Computed values

Compound  Symmetry  System  Method  Remark  Result
platinum triiodide  C2/c, No. 15  -  HSE12s  -  computed max. energy gap near E_F 1.018 eV; computed energy gap between occupied and unoccupied states 1.018 eV
NiGaAlO4  Imma, No. 74  point defect Cd_Ga, 1 in 4  DSH  not the ground state  computed max. energy gap near E_F 3.170 eV; computed energy gap between occupied and unoccupied states 0.000 eV; net spin magnetisation per cell 7 μB; maximum spin magnetic moment on a single atom 1.773 μB
InAl3As3Sb  Pm, No. 6  -  LDA  -  computed max. energy gap near E_F 0.620 eV; computed energy gap between occupied and unoccupied states 0.620 eV
bismuth oxyselenide  I4/mmm, No. 139  point defect Ru_Bi, 3.85% Ru  DD-RSH-CAM  -  computed max. energy gap near E_F 1.267 eV; computed energy gap between occupied and unoccupied states 1.267 eV; net spin magnetisation per cell 5 μB; maximum spin magnetic moment on a single atom 3.555 μB
BaZrGeO5  C2/c, No. 15  point defect Sb_Ge, 1 in 4  HSE06  -  computed max. energy gap near E_F 2.457 eV; computed energy gap between occupied and unoccupied states 1.347 eV; net spin magnetisation per cell 1 μB; maximum spin magnetic moment on a single atom 0.202 μB
CuBC4N4  P-43m  -  ωB97X  -  computed max. energy gap near E_F 9.940 eV; computed energy gap between occupied and unoccupied states 9.940 eV
SrBeSbH  P3m1  -  mTASK  -  computed max. energy gap near E_F 2.373 eV; computed energy gap between occupied and unoccupied states 2.373 eV
Rb2NiS2  Immm, No. 71  -  HSE06  -  computed max. energy gap near E_F 2.608 eV; computed energy gap between occupied and unoccupied states 2.608 eV